DFT results

Q: What does DD-RSH-CAM give for the point defect Ce_W in 2H-tungsten disulfide (space group #194)?
A: The shortest Ce–S bond length, q = 0 is 2.58 Å, the Ce displacement from the ideal lattice site, charge state 0 is 0.02 Å, the shortest Ce–S bond length, q = -1 is 2.59 Å and the Ce displacement from the ideal lattice site, charge state -1 is 0.01 Å.